Calculated properties

Within DFT (LDA), tetragonal TiSb2 in I4/mcm, no. 140 (remark: doubtful: it includes the strain energy of another functional's geometry) is found to have a formation energy of -0.48 eV/atom.
Within DFT (PBEsol), tetragonal TiAl2 in I4/mmm, no. 139 is found to have a formation energy of -0.26 eV/atom.
tetragonal ZrCO4 in I41/amd, no. 141 was studied in DFT (r2SCAN) (remark: doubtful: it includes the strain energy of another functional's geometry), where its formation energy equals -2.50 eV/atom.
rhombohedral HfWVC2 in R3m, no. 160 was studied in DFT (r2SCAN), where its formation energy equals -0.52 eV/atom.
trigonal GaBP2 in P3m1, no. 156 was studied in DFT (PBEsol), where its formation energy equals -0.15 eV/atom.
Within DFT (PBEsol), Sb2GaP2As in I-4m2 is found to have a formation energy of 0.15 eV/atom.
Within rev-vdW-DF2, rhombohedral Ga2SeS in R3m, no. 160 is found to have a formation energy of -0.64 eV/atom.
rhombohedral NbSiC2 in R3m, no. 160 was studied in LAK (remark: doubtful: it includes the strain energy of another functional's geometry), where its formation energy equals 0.06 eV/atom.